* clean TiN(100), MoF6 adsorbed on a full inhibitor layer of 3-hexyne (bound by hexyne → C6H9* + ½ H2; 2.8 per nm²), 1.78 nm² cell: transition-state theory on optB88-vdW//r2SCAN+rVV10 (remark: not checked against measurements; its electronic state is in doubt; with estimated vibrations) kB T² d ln k_des/dT for molecular desorption at 400 °C 3.11 eV, log10 of the molecular desorption rate constant in s⁻¹ at 250 °C -13.2, log10 of the molecular desorption rate constant in s⁻¹ at 400 °C -6.5, log10 of the molecular desorption rate constant in s⁻¹ at 550 °C -2.3
* pristine Ru(0001), (1-ethyl-1,4-cyclohexadiene)(ethylbenzene)ruthenium adsorbed on a full inhibitor layer of acetylacetone (enol) (bound by Hacac → C5H7O2* + ½ H2; 2.5 per nm²), 1.57 nm² cell: transition-state theory on r2SCAN+rVV10 (remark: not checked against measurements; with estimated vibrations) kB T² d ln k_des/dT for molecular desorption at 250 °C 0.92 eV, log10 of the pre-exponential factor for molecular desorption in s⁻¹ at 250 °C 19.1, log10 of the molecular desorption rate constant in s⁻¹ at 150 °C 8.1, log10 of the molecular desorption rate constant in s⁻¹ at 250 °C 10.2, log10 of the molecular desorption rate constant in s⁻¹ at 350 °C 11.6